Calculated properties

When a vacant O site (Va_O) in Dion–Jacobson layered perovskite Ta3Ba2CsO10 (Wyckoff site 2h, x = 0.5, y = 0.5, z = 0.1) is calculated with r²SCAN with HSE06 band edges (remark: further charges may be stable), the transition level above valence band (+2/+1) is 3.35 eV, the transition level below conduction band (+2/+1) is 0.03 eV, the transition level above valence band (+1/0) is 3.37 eV and the transition level below conduction band (+1/0) is 0.01 eV.
We ran HSE06 on O on N's site next to a vacancy of N in beta-Si3N4 (P63/m) (remark: the host may rearrange around O_N–v_N(-3)) and found that its net spin moment (charge -3) is 1 μB.
When a Hf self-interstitial (Hf_i) in K2NiF4-type HfSr2O4 (at the defect's most favorable μ limit) is calculated with r²SCAN with HSE06 band edges (remark: further charges may be stable; The perfect crystal gains by a distortion that a defect or a carrier set off in another calculation, so it is probably unstable at 0 K, and these numbers are for the undistorted form), the formation energy with Fermi level in mid gap is -0.80 eV.
When a (101)-oriented Au2Nb3 surface (I4/mmm, No. 139) (terminated by a half-occupied layer of Au over Nb and Nb) is calculated with r2SCAN, the work function is 4.10 eV.